{"compound": "OsSbSe (001)", "space_group": "P2_1/c, #14", "system": "5.9 Å thin film", "method": "PBE", "E_vac − EF [eV]": 4.6}
{"compound": "MnSr2O4 (001)", "space_group": "I4/mmm, #139", "system": "12.5 Å thin film", "method": "AM05", "remark": "not the ground state; doubtful", "E_vac − EF [eV]": 2.7}
{"compound": "δ′-Ti2N", "space_group": "I41/amd", "system": "(110) surface, 7.3 Å film", "method": "PBEsol", "E_vac − EF [eV]": 3.4}
{"compound": "TiTe2", "system": "2D sheet", "method": "LDA", "E_vac − EF [eV]": 5.0}
{"compound": "ZrSiTe (100)", "space_group": "P4/nmm, #129", "system": "3.7 Å thin film", "method": "PBEsol", "E_vac − EF [eV]": 4.5}
{"compound": "cubic ZrN (001)", "system": "9.1 Å thin film", "lab value": "ZrN (Fm-3m): work function = 3.9 eV", "method": "r²SCAN+rVV10", "E_vac − EF [eV]": 2.0}
{"compound": "ε-CoSi (001)", "system": "4.4 Å thin film", "lab value": "CoSi (P213): work function = 4.87 eV (polycrystal)", "method": "PBE", "E_vac − EF [eV]": 4.6}
{"compound": "Rh3LiNa2O6 (010)", "space_group": "C2/m, #12", "system": "9.4 Å thin film", "method": "revPBE", "E_vac − EF [eV]": 3.2}
{"compound": "TaHfS2Te2", "space_group": "P2/m, #10", "system": "2D sheet, layer count 1", "method": "optB86b-vdW", "E_vac − EF [eV]": 4.8}
{"compound": "Pt2SSe3", "space_group": "P2/m, #10", "system": "2D sheet, 2L", "method": "optB88-vdW", "E_vac − EF [eV]": 4.8}
{"compound": "Sc2SeTe2", "system": "Ge substitutional on Sc (3-fold site) in a sheet, 12.5% Ge doping", "method": "PBEsol", "remark": "doubtful", "E_vac − EF [eV]": 5.8}
{"compound": "PtVSi", "system": "film, in (110) orientation,, film thickness ~8 Å, plane indexed on the ordered lattice, Zr replacing the outermost Si atoms", "method": "vdW-DF-C09", "E_vac − EF [eV]": 3.3}